Calculated properties

the gas-phase protolysis Ir(MeCp)(chd) + HBr → Ir(chd)Br + MeCpH, MeCpH: 1-methylcyclopentadiene, chd: 1,3-cyclohexadiene; ωB97X-D3(BJ); length of the newly formed Ir–Br bond in the first product: 2.37 Å; Mayer bond order (MBO) of the newly formed Ir–Br bond in the first product: 0.96; Hirshfeld atomic charge of iridium in product 1: 0.13 e; newly formed H–C bond distance in product 2: 1.11 Å; second-product Mayer bond order for the newly created H–C bond: 0.92